First-principles data

crystal; case; theory; remark; result
SiI3N(C(CH3)(NCH3))(CH3) adsorbed on Si-terminated CoSi2(111); -; r2SCAN+rVV10//rev-vdW-DF2; "the same calculation in rev-vdW-DF2 missed its lab check; a lower, chelated state may have been missed"; "adsorption energy (negative if bound) -0.87 eV; formation energy (against CH4(g), NH3(g), SiH4(g), HI(g) and H2(g)) 1.47 eV"
H2S adsorbed on GaAs(100)-(2×2), ending in As dimers with one H each; coverage 0.78 per nm², intact; RPBE-D3//r2SCAN+rVV10; not checked against measurements; adsorption energy (negative if bound) -0.30 eV
Si(nPr)Cl3 adsorbed on bare Cu2O(111); molecularly adsorbed at 0.81 per nm²; rev-vdW-DF2//r2SCAN+rVV10; "not checked against measurements; at best metastable, as a reacted form is lower in r2SCAN+rVV10"; adsorption energy (negative if bound) -0.88 eV
cyclo[CH2CH2CH2CHCH]* on Ni-terminated δ-Ni2Si(100) (b < a < c setting); -; optB88-vdW//rev-vdW-DF2; the same calculation in rev-vdW-DF2 missed its lab check; "adsorption energy (negative if bound) -1.56 eV; formation energy (against CH4(g) and H2(g)) 3.24 eV"
trimethyl(pyrrolidino)silane adsorbed on β-Si3N4(0001) with 6.0 F and 6.0 NH per nm²; molecularly adsorbed at 0.67 per nm²; RPBE-D3//r2SCAN+rVV10; not checked against measurements; adsorption energy (negative if bound) -0.53 eV
SiMe2(NMe2)2 adsorbed on bare amorphous InGaZnO4; molecularly adsorbed at 0.86 per nm²; rev-vdW-DF2//r2SCAN+rVV10; "not checked against measurements; one small patch, and a learned potential made the glass"; adsorption energy (negative if bound) -1.73 eV
NF3 adsorbate on non-crystalline HfO2 with an areal density of 6.7 OH groups per nm²; molecularly adsorbed at 0.84 per nm²; r2SCAN+rVV10; "not checked against measurements; one small patch, and a learned potential made the glass"; adsorption energy (negative if bound) -0.50 eV
ZnEt2 adsorbed on 4H-SiC(0001), with one H on each top Si atom; molecularly adsorbed at 0.64 per nm²; r2SCAN+rVV10; not checked against measurements; adsorption energy (negative if bound) -0.38 eV
CO adsorbed on TiN(111), with a full layer of NH in the places of the next N; coverage 1.08 per nm², intact; vdW-DF2; "not checked against measurements; an idealized termination; a bond of the surface opens"; adsorption energy (negative if bound) -0.11 eV
atomic O adsorbed on GaN(0001), with OH on three in four of the top Ga atoms and H2O on the rest; coverage 0.95 per nm²; RPBE-D3//r2SCAN+rVV10; "not checked against measurements; the slab has an unscreened polarization field; the surface is metastable, as it has a lower form; a bond of the surface opens"; "adsorption energy (negative if bound) -1.64 eV; adsorption energy (against half a free O2 molecule) 1.25 eV"
Hf(NEtMe)4 adsorbed on Si(110), with one H on each top Si atom; coverage 0.60 per nm², intact; rev-vdW-DF2//r2SCAN+rVV10; not checked against measurements; adsorption energy (negative if bound) -0.68 eV
Bi(NMe2)3 adsorbed on hydroxylated α-Al2O3(0001), with 15.3 bridging OH per nm²; coverage 0.73 per nm², intact; rev-vdW-DF2//r2SCAN+rVV10; not checked against measurements; adsorption energy (negative if bound) -1.11 eV
MgCp2 adsorbed on fluorinated monoclinic ZrO2(-111), with 18.0 F per nm²; molecularly adsorbed at 0.75 per nm²; ωB97M-V//r2SCAN+rVV10; "not checked against measurements; partly dissociated, with a bond stretched by over 18%; the surface is metastable, as it has a lower form; a bond of the surface opens"; adsorption energy (negative if bound) -0.99 eV
SiHMe3 adsorbed on bare Mo(110); coverage 0.89 per nm², intact; r2SCAN+rVV10; "this method missed its lab check; at best metastable, as a reacted form is lower in r2SCAN+rVV10"; adsorption energy (negative if bound) -0.55 eV
hexafluoroacetylacetone (enol) adsorbed on α-quartz SiO2(0001) with 9.7 geminal silanols per nm²; molecularly adsorbed at 0.70 per nm²; HSE06-D3//r2SCAN+rVV10; the same calculation in r2SCAN+rVV10 missed its lab check; adsorption energy (negative if bound) -0.50 eV
adsorbed CH3F on Ni–Si-terminated NiSi(010) (lattice constants ordered b < a < c); -; rev-vdW-DF2; this method missed its lab check; "adsorption energy (negative if bound) -0.20 eV; formation energy (against CH4(g), HF(g) and H2(g)) 0.91 eV"
SiCl4 adsorbed on the fluorinated wurtzite ZnO(10-10) surface with a surface F density of 11.9 nm⁻²; molecularly adsorbed at 0.75 per nm²; RPA@PBEsol//r2SCAN+rVV10; "not checked against measurements; the surface is metastable, as it has a lower form; at best metastable, as a reacted form is lower in r2SCAN+rVV10"; adsorption energy (negative if bound) -0.33 eV
H2 on freestanding 1L-WSe2; molecularly adsorbed at 0.66 per nm²; rev-vdW-DF2//r2SCAN+rVV10; not checked against measurements; adsorption energy (negative if bound) -0.04 eV
Ni(dmap)2 adsorbed on Si-terminated NiSi2(111); dmap: 1-dimethylamino-2-propoxide; r2SCAN+rVV10//rev-vdW-DF2; the same calculation in rev-vdW-DF2 missed its lab check; "adsorption energy (negative if bound) -1.72 eV; formation energy (against Ni(s), CH4(g), H2O(g), NH3(g) and H2(g)) 9.10 eV"
SF6 on O-precovered Ir(111) (quarter monolayer, fcc hollows, 2×2 periodicity); molecularly adsorbed at 0.98 per nm²; rev-vdW-DF2; not checked against measurements; adsorption energy (negative if bound) -0.24 eV
Co(MeCp)2 adsorbed on bare Cu(111); molecularly adsorbed at 1.14 per nm²; vdW-DF2; the same calculation in r2SCAN+rVV10 missed its lab check; adsorption energy (negative if bound) -0.94 eV
CH3CHCHC(CH3)O on Al/Ni-terminated NiAl(110); -; optB88-vdW//rev-vdW-DF2; the same calculation in rev-vdW-DF2 missed its lab check; "adsorption energy (negative if bound) -1.33 eV; formation energy (against CH4(g), H2O(g) and H2(g)) 3.97 eV"
adsorbed SiH4 on Ru(0001) with preadsorbed O at 11.8 atoms/nm²; 1.02 nm² surface supercell; r2SCAN+rVV10//rev-vdW-DF2; "the same calculation in rev-vdW-DF2 missed its lab check on clean surfaces; it may split as it lands"; adsorption energy (negative if bound) -0.27 eV
NO on Rh(111); -; RPBE//rev-vdW-DF2; the same calculation in rev-vdW-DF2 missed its lab check; "adsorption energy (negative if bound) -2.01 eV; formation energy (against NH3(g), H2O(g) and H2(g)) 2.09 eV"
Pt(MeCp)Me3 adsorbed on bare bixbyite In2O3(111); molecularly adsorbed at 0.56 per nm²; rev-vdW-DF2//r2SCAN+rVV10; not checked against measurements; adsorption energy (negative if bound) -0.99 eV
pyridine adsorbed on bare bixbyite Y2O3(111); coverage 0.52 per nm², intact; HSE06-D3//r2SCAN+rVV10; -; adsorption energy (negative if bound) -1.46 eV
acetylacetone (enol) adsorbed on a free monolayer of h-BN; coverage 0.74 per nm², intact; r2SCAN+rVV10; not checked against measurements; adsorption energy (negative if bound) -0.54 eV
TiI3 adsorbed on Si/Ti-terminated Ti5Si3(0001); -; optB88-vdW//rev-vdW-DF2; the same calculation in rev-vdW-DF2 missed its lab check; "adsorption energy (negative if bound) -4.84 eV; formation energy (against Ti(s), HI(g) and H2(g)) -7.47 eV"
SiMe3(NEt2) adsorbed on amorphous Si2N2O with 1.7 NH2, 3.4 OH and 3.4 NH per nm²; molecularly adsorbed at 0.85 per nm²; HSE06-D3//r2SCAN+rVV10; "not checked against measurements; one small patch, and a learned potential made the glass; the surface is metastable, as it has a lower form"; adsorption energy (negative if bound) -0.89 eV
Al(CH3)3 adsorbed on the CH3-precovered Al-terminated θ-CuAl2(001) surface (4.1 CH3/nm²); 1.46 nm² surface supercell; optB88-vdW//rev-vdW-DF2; "the same calculation in rev-vdW-DF2 missed its lab check on clean surfaces; the surface itself rearranges"; "adsorption energy (negative if bound) -1.12 eV; change in adsorption energy from the clean surface (positive if weaker) -0.09 eV"
CH3F on freestanding 1L-MoS2; molecularly adsorbed at 0.72 per nm²; ωB97M-V//r2SCAN+rVV10; not checked against measurements; adsorption energy (negative if bound) -0.21 eV
tBuOH adsorbed on Si0.5Ge0.5(100)-(2×1), with one H on each dimer atom; molecularly adsorbed at 0.82 per nm²; r2SCAN+rVV10; "not checked against measurements; one random arrangement of the alloy; at best metastable, as a reacted form is lower in r2SCAN+rVV10"; adsorption energy (negative if bound) -0.35 eV